First-principles data

Crystal & System & Functional & Remark & Result \\
\hline
amorphous SiO2 with 4.1 OH per nm² & reaction Ru(tmm)(CO)3 → Ru(tmm)(CO)2* + CO (Ru(tmm)(CO)3 = tricarbonyl(trimethylenemethane)ruthenium) at a full inhibitor layer of butyltrihydroxysilane (bound by Si(nBu)(OH)3 + H* → SiC4H11O2* + H2O; 2.8 per nm²), less one molecule per cell,, 1.45 nm² cell, gas at 10 Pa & transition-state theory on HSE06-D3(BJ)//r²SCAN+rVV10 & not checked against measurements; one patch of a glass that a learned potential made; the slab has a lower form; with estimated vibrations & log10 of the rate constant of the reaction from the adsorbed state in s⁻¹ (250 °C) -5.0 \\
(Sc + Ta)-doped rutile TiO₂ (8-f.u. cell, Ti sites substituted with 1 Sc and 1 Ta) & lowest arrangement found, stress-free, space group Cm, the ideal rutile cell's axes a ≤ b & r²SCAN+rVV10 & not checked against measurements; functionals give different space groups; the cell is polar, so this may be a frozen ferroelectric's response; undoped rutile TiO2 comes out much too soft; includes local shifts around the defects & ionic polarization from formal charges 3.5 μC/cm² \\